- HfZrO4 [Pc], Sc on Hf's site next to Sr on Hf's site, polar orthorhombic phase, Hf and Zr in alternate (001) planes, charge 0, spin 1/2, about C1 symmetry, nucleus: Zr with 7 O at 2.02 to 2.32 Å, 2.12 Å from the atom with the most spin: DD-PBE0 on HSE06 geometries (remark: a lower, rearranged state exists) quadrupolar coupling constant of ⁹¹Zr -23.1 MHz, spin density integrated over the atom's Voronoi cell -0.012 electrons
- monoclinic O₂Zr [P2₁/c], substitutional iridium impurity at the zirconium site, charge +1, spin 1, about C1 symmetry, nucleus: Zr with 7 O at 2.04 to 2.27 Å, 3.21 Å from the atom with the most spin: hybrid DFT (HSE06) (remark: not checked against measurements; the ground state is unsure) quadrupolar coupling constant of ⁹¹Zr 26.5 MHz, asymmetry of the EFG tensor 0.79